Calculated properties

Q: What does r2SCAN give for an isolated 0.46 nm thick (10-10) slab of Al3Ir [No. 194] (4 atomic layers thick, Al-terminated top and bottom, current in the [1-210] direction at 300 K) (remark: not checked against measurements; partly reconstructed from the ideal cut)?
A: The width-normalised ballistic conductance for a chemical potential shift of -0.2 eV is 3.88 G₀/nm, the width-normalised ballistic conductance for a chemical potential shift of -0.1 eV is 3.64 G₀/nm, the width-normalised ballistic conductance for a chemical potential shift of +0.1 eV is 3.50 G₀/nm and the width-normalised ballistic conductance for a chemical potential shift of +0.2 eV is 3.23 G₀/nm.